cleavage of the Si–O bond in Si(OH)3-OH by aqueous HF, 1 M etchant, 4 more waters treated explicitly, associative channel by ωB97M-V/SMD//B3LYP-D4 (remark: this method missed its lab check; in ωB97M-V/SMD it lies below a neighboring minimum, so is no barrier from that side) -> Gibbs energy of the second transition state relative to the separated reactants (H transfer, 25 °C) 26.7 kJ/mol
aqueous cleavage of the Si-O bond of Si(C(CH3)3)(OH)2-OSiH3 (a cluster model of a low-k film or a silane's monolayer) by water (helped by H3PO4), 1 M etchant, 3 more waters treated explicitly, associative channel by ωB97M-V/C-PCM//B3LYP-D4 (remark: this method missed its lab check; in ωB97M-V/SMD it lies below a neighboring minimum, so is no barrier from that side; a structure keeps a stray imaginary mode) -> Gibbs energy of the second transition state relative to the separated reactants (Si-O breaks and H transfer, 25 °C) 115.6 kJ/mol
aqueous cleavage of the Si-Si bond of SiF2-Si on an edge of a ten-atom silicon cage capped with H, as on a (100) face (a cluster model of silicon), by F⁻ with NH4⁺, reactants plus 3 explicit H2O, preformed etchant complex conc. 1 M, associative mechanism by ωB97M-V/SMD//B3LYP-D4 (remark: this method missed its lab check; no saddle was found, so a constrained structure stands in for it; in ωB97M-V/SMD it lies below a neighboring minimum, so is no barrier from that side) -> Gibbs energy of the second transition state relative to the separated reactants (Si-Si breaks, 25 °C) 25.9 kJ/mol
aqueous cleavage of the Si-Si bond of Si(OH)2-Si on an edge of a ten-atom cage cut from silicon and capped with H, as on a (100) face (a cluster model of silicon) by acid hydrolysis with H3O⁺, adduct-free direct pathway, 1 M etchant, 3 added explicit waters by ωB97M-V/C-PCM//B3LYP-D4 (remark: this method missed its lab check; in ωB97M-V/SMD it lies below a neighboring minimum, so is no barrier from that side; probably too high, as the hydronium must stay beside the bond) -> Gibbs energy of the second transition state relative to the separated reactants (2 H transfers, 25 °C) 130.1 kJ/mol
aqueous cleavage of the Si-O bond of Si(CH2OH)(OH)2-OSiH3 (a cluster model of a low-k film or a silane's monolayer) by HF with H3O⁺, reactants plus 3 explicit H2O, preformed etchant complex conc. 1 M, associative mechanism by ωB97M-V/C-PCM//B3LYP-D4 (remark: this method missed its lab check; in ωB97M-V/SMD it lies below a neighboring minimum, so is no barrier from that side) -> Gibbs energy of the second transition state relative to the separated reactants (H transfer, 25 °C) 44.2 kJ/mol, Gibbs energy of the third transition state relative to the separated reactants (Si-O breaks, 25 °C) 19.5 kJ/mol
oxalic acid cleavage of the Ti-O bond in Ti(OH)3-OTi(OH)3, a cluster model of TiO2, in aqueous solution, 3 extra explicit H2O, [etchant] = 1 M, incoming ligand coordinates to the metal first by PBE0-D3(BJ)/SMD//B3LYP-D4 (remark: this method missed its lab check; no saddle was found, so a constrained structure stands in for it; includes the metal's uptake of water; the metal may hold too few waters; forms with a further bridge, which can be much lower, were left out) -> Gibbs energy of the second transition state relative to the separated reactants (Ti-O forms, 25 °C) 5.3 kJ/mol
the aqueous cleavage of the Si-O bond of Si(CH3)2F-OSiH3 (a cluster model of a low-k organosilicate) by water, 3 further explicit waters, in pure water, associative path by ωB97M-V/SMD//B3LYP-D4 (remark: this method missed its lab check; in ωB97M-V/SMD it lies below a neighboring minimum, so is no barrier from that side) -> Gibbs energy of the second transition state relative to the separated reactants (H transfer, 25 °C) 91.0 kJ/mol, Gibbs energy of the third transition state relative to the separated reactants (Si-O breaks and H transfer, 25 °C) 89.4 kJ/mol
Si–Ge bond cleavage in Si(OH)3-Ge(GeH3)3 (a cluster model of SiGe) by OH⁻ in aqueous solution, 1 M etchant, 3 more waters treated explicitly, associative channel by LC-ωPBE-D3(BJ)/SMD//B3LYP-D4 (remark: this method missed its lab check; in ωB97M-V/SMD it lies below a neighboring minimum, so is no barrier from that side) -> Gibbs energy of the second transition state relative to the separated reactants (Si-Ge breaks, 25 °C) 17.3 kJ/mol
Si-Si bond-cleavage reaction of Si(OH)3-SiH2PH2 with OH⁻ in aqueous medium (P-doped Si cluster model), 1 M etchant, 3 more waters treated explicitly, associative channel by ωB97M-V/C-PCM//B3LYP-D4 (remark: this method missed its lab check; in ωB97M-V/SMD it lies below a neighboring minimum, so is no barrier from that side) -> Gibbs energy of the second transition state relative to the separated reactants (Si-Si breaks, 25 °C) 3.1 kJ/mol
Sc-O bond breaking by H2O2(aq), without O-O scission, in Sc2O3 modeled as a Sc(OH)2(H2O)-OSc(OH)2(H2O) cluster, 3 extra explicit H2O, [etchant] = 1 M, incoming ligand coordinates to the metal first by LC-ωPBE-D3(BJ)/SMD//B3LYP-D4 (remark: this method missed its lab check; in ωB97M-V/SMD it lies below a neighboring minimum, so is no barrier from that side; includes the metal's uptake of water; the metal may hold too few waters; forms with a further bridge, which can be much lower, were left out) -> Gibbs energy of the second transition state relative to the separated reactants (H transfer, 25 °C) -74.3 kJ/mol
the aqueous cleavage of the Si-N bond of SiF3-N(CH3)2 (a cluster model of SiCN) by HF, 3 further explicit waters, etchant at 1 mol/L, associative path by ωB97M-V/SMD//B3LYP-D4 (remark: this method missed its lab check; in ωB97M-V/SMD it lies below a neighboring minimum, so is no barrier from that side) -> Gibbs energy of the second transition state relative to the separated reactants (2 H transfers, 25 °C) 9.3 kJ/mol
F⁻-induced Si–Ge bond scission in the SiGe model cluster SiH2F-GeH3 in water, 1 M etchant, 3 more waters treated explicitly, associative channel by LC-ωPBE-D3(BJ)/SMD//B3LYP-D4 (remark: this method missed its lab check) -> Gibbs energy of the second transition state relative to the separated reactants (Si-Ge breaks, 25 °C) 57.1 kJ/mol, Gibbs energy of the second intermediate relative to the separated reactants (with the bond broken and a new group on the center, 25 °C) 57.0 kJ/mol
the aqueous cleavage of the Y-O bond of YF2(H2O)-OY(OH)2(H2O) (a cluster model of Y2O3) by H2O2 (keeping its O-O bond), 3 further explicit waters, etchant at 1 mol/L, a path on which the metal first binds the new group by ωB97M-V/SMD//B3LYP-D4 (remark: this method missed its lab check; in ωB97M-V/SMD it lies below a neighboring minimum, so is no barrier from that side; includes the metal's uptake of water; the metal may hold too few waters; forms with a further bridge, which can be much lower, were left out) -> Gibbs energy of the second transition state relative to the separated reactants (H transfer, 25 °C) -86.0 kJ/mol, Gibbs energy of the third transition state relative to the separated reactants (H transfer, 25 °C) -99.3 kJ/mol
the aqueous cleavage of the Si-O bond of SiF3-OHf(OH)3 (a cluster model of a silicate of Hf) by water (helped by H3PO4), 3 further explicit waters, etchant at 1 mol/L, associative path by r2SCAN-D4/SMD//B3LYP-D4 (remark: this method missed its lab check; in ωB97M-V/SMD it lies below a neighboring minimum, so is no barrier from that side; includes the metal's uptake of water; the metal may hold too few waters; forms with a further bridge, which can be much lower, were left out) -> Gibbs energy of the second transition state relative to the separated reactants (H transfer, 25 °C) -44.6 kJ/mol, Gibbs energy of the fourth transition state relative to the separated reactants (H transfer, 25 °C) -36.7 kJ/mol
oxidation of the Si-Si bond of Si(OH)2-Si by H2O2 with HCl in water, on an edge of a ten-atom silicon cage capped with H as on a (100) face (cluster model), nonconcerted oxidation, 3 additional explicit H₂O, 1 M preformed etchant complex by ωB97M-V/C-PCM//B3LYP-D4 (remark: this method missed its lab check; in ωB97M-V/SMD it lies below a neighboring minimum, so is no barrier from that side) -> Gibbs energy of the second transition state relative to the separated reactants (H transfer, 25 °C) 53.0 kJ/mol
aqueous cleavage of the Si-O bond of Si(OH)3-OAs(OH)2 (a cluster model of arsenic-doped oxide) by HF with HCl, reactants plus 3 explicit H2O, preformed etchant complex conc. 1 M, associative mechanism by ωB97M-V/SMD//B3LYP-D4 (remark: this method missed its lab check; in ωB97M-V/SMD it lies below a neighboring minimum, so is no barrier from that side) -> Gibbs energy of the second transition state relative to the separated reactants (H transfer, 25 °C) 26.0 kJ/mol, Gibbs energy of the third transition state relative to the separated reactants (H transfer, 25 °C) 28.5 kJ/mol